r2SCAN+rVV10 gives Cs3Rb3BaI8 (R-3m) a mean Bader basin volume (Cs) of 41.7 Å³, a mean Bader basin volume (Rb) of 31.0 Å³, a mean Bader basin volume (Ba) of 29.6 Å³ and a mean Bader basin volume (I) of 62.2 Å³.
r2SCAN+rVV10 predicts that tetragonal SrCaMg2Bi4 (I4mm, no. 107) has a mean Bader basin volume (Sr) of 21.3 Å³, a mean Bader basin volume (Ca) of 16.1 Å³, a mean Bader basin volume (Mg) of 7.9 Å³ and a mean Bader basin volume (Bi) of 47.6 Å³.